WC run on HfNbRuZn (I4/mmm, tetragonal), +1.12% shear strain between [001] and [110] finished: mean density of states in a window of roughly ±0.2 eV centred on EF = 0.804 states/eV per atom
LDA run on Ra₂ZnSeO₆ (Fm-3m, cubic), on the lattice of Ra2ZnTeO6 finished: mean density of states in a window of roughly ±0.2 eV centred on EF = 0.492 states/eV per atom